Compound, Space group, Case, Theory, Electronic density of states near the Fermi level (within about 0.2 eV) [states/eV per atom], E_strain [meV atom⁻¹], Mean in-plane normal stress in the tension-positive convention [GPa]
W2Mo2CrC5, Amm2, -3% isotropic strain within the (001) plane, PBEsol, 0.201, 50.36, -28.55